With r2SCAN on r2SCAN+rVV10 geometries, we obtain for an O atom (in C9H17N2O3Zr; bonded to C and O, and to Zr of the surface) of the adsorbed product of the step O-Zr(C5H5)(NMe2)2* + O3 → O-Zr(C5H5)(NMe2)(NMeCH2-OOOH)* (earlier: ZrCp(NMe2)3 binds at O-H and loses NMe2 as HNMe2) on surface-hydroxylated m-ZrO2(-111) (4.5 OH_br/nm²) (surface coverage 0.75 nm⁻²) (remark: the product may have lower forms) a Bader effective charge of oxygen in the ground state of -0.64 e. With HSE06, we obtain for the Y-Ta pair (Y_Hf–Ta_Hf) in monoclinic HfO2 (P21/c) (global-minimum configuration found for each charge state) (remark: the supercell may bias an open shell's anisotropy; not checked against measurements) a lowest eigenvalue of the elastic dipole tensor in charge state -1, with the Fermi level at the VBM (positive for lattice expansion) of 4.0 eV, a median eigenvalue of Pij for q = -1 and EF = Ev (positive = lattice expansion) of 5.7 eV and a P_max(q = -1, EF = E_VBM), largest eigenvalue of the elastic dipole tensor (positive = expansion) of 9.8 eV. With DD-r2SCAN, we obtain for As on Si's site next to a vacancy of Si in alpha-quartz SiO2 (P3221) (in its lowest form at each charge) (remark: depends on the cell's size; not checked against measurements) a V_rel (q = 0) of -8.5 Å^3. Calculations on SiH3N(CH3)2 adsorbed on Si-terminated Mo3Si(110) precovered with 7.4 Br per nm² (slab area 1.35 × 10⁻¹⁴ cm² per cell) with RPBE//rev-vdW-DF2 (remark: the same calculation in rev-vdW-DF2 missed its lab check on clean surfaces) yield a ΔE_ads (negative for stable adsorption) of 0.17 eV. Calculations on N on Si's site with added H near the interface of SiO2 on Si0.75Ge0.25(001) strained to Si (3.8 Å into the Si0.75Ge0.25 from interface 1) with r²SCAN (remark: one site in one model; shallow levels aren't counted; the passivant doesn't stay bonded at the defect) yield a stable charge state across the Si0.75Ge0.25 band gap of 0.00 e. Calculations on a wurtzite-phase ZnO (0001) layer between two grounded N-terminated WN (0001) contacts (8 cation layers thick, NiAs-type WN strained to match the film, abrupt interfaces, single domain) with PBEsol with a finer k-mesh on r2SCAN+rVV10 geometries (remark: the same calculation in HSE06 missed its lab check; an electrode reconstructed; a band edge is near the Fermi level in r2SCAN+rVV10, so carriers may spill into the film) yield a Φn (P pointing away from the interface) of -0.22 eV, a Φn (P pointing toward the interface) of 0.06 eV, a hole barrier Φh at the interface with negative bound polarization charge of 0.92 eV and a p-type SBH (polarization into the interface) of 0.65 eV. Calculations on a Ga atom (bonded to 4 O; 3.97 Å from the defect) at an O vacancy with one H 2.4 Å away (charge -1; as H on metal; the missing O was bonded to 1 In and 2 Ga; the metals nearest to the vacant site are Ga at 1.3 Å, In at 1.9 Å, Ga at 2.2 Å, Ga at 3.6 Å and In at 3.6 Å) in a-InGaO (In:Ga = 1:1) with LAK on r2SCAN geometries (remark: such values missed their lab check; a learned potential made the glass; metals trap two of the electrons, and in HSE06 such forms are almost never as stable as charge +1) yield a ⁷¹Ga quadrupole coupling constant (C_Q) of -8.0 MHz. Calculations on the Si-Si pair (Si_Hf–Si_Hf) in ordered Hf0.5Zr0.5O2 (Pc) (polar orthorhombic phase, Hf and Zr in alternate (001) planes, charge -1, spin 1/2, about C1 symmetry, nucleus: Zr with 8 O at 2.15 to 2.62 Å, with the most spin) with HSE06 (remark: hardly checked against measurements for such a metal; this charge is never the stable one; much of the isotropic part may be the PAW potential's error; the isotropic part is numerically unsure by about 3 MHz; the orbital term is left out, and may be large; the isotropic part lacks core polarization) yield an isotropic ⁹¹Zr HFCC of 119 MHz.